crystal & system & method & net p spin on the atom (in its PAW sphere) [electrons] \\
\hline
low quartz (silica) & N_O-Mg_Si pair, charge 0, spin 1/2, about C1 symmetry, nucleus: N with 1 O at 1.34 Å, 1 Si at 1.79 Å and 1 Mg at 2.10 Å, part of the defect and with the most spin & DFT-HSE06 & 0.478 \\